{"compound": "intermetallic SrNi3Sn2", "space_group": "P63/mmc, no. 194", "method": "r2SCAN meta-GGA", "states at Fermi level with spin-orbit coupling [per eV per atom]": 0.48}
{"compound": "hafnium rhodium boride (Hf2Rh6B)", "space_group": "Fm-3m, no. 225", "method": "r2SCAN meta-GGA", "states at Fermi level with spin-orbit coupling [per eV per atom]": 0.61, "cohesive energy with spin-orbit coupling [eV/atom]": 6.44}
{"compound": "intermetallic Ca8Al2Bi", "space_group": "Immm, no. 71", "method": "r2SCAN meta-GGA", "states at Fermi level with spin-orbit coupling [per eV per atom]": 0.54}
{"compound": "Y4GeSb2Te", "space_group": "P2/m, no. 10", "method": "r²SCAN+rVV10", "states at Fermi level with spin-orbit coupling [per eV per atom]": 0.14}
{"compound": "intermetallic TiCrPt6", "space_group": "P4/mmm, no. 123", "method": "r2SCAN meta-GGA", "states at Fermi level with spin-orbit coupling [per eV per atom]": 0.86, "cohesive energy with spin-orbit coupling [eV/atom]": 5.50}
{"compound": "Sr2UPuN4", "space_group": "P2/m", "method": "r2SCAN meta-GGA", "states at Fermi level with spin-orbit coupling [per eV per atom]": 0.26}
{"compound": "Nb3WTe6Se2", "space_group": "Imm2", "method": "r²SCAN+rVV10", "states at Fermi level with spin-orbit coupling [per eV per atom]": 0.42}
{"compound": "intermetallic MoPd6Pt2", "space_group": "C2/m, no. 12", "method": "r2SCAN meta-GGA", "states at Fermi level with spin-orbit coupling [per eV per atom]": 0.77}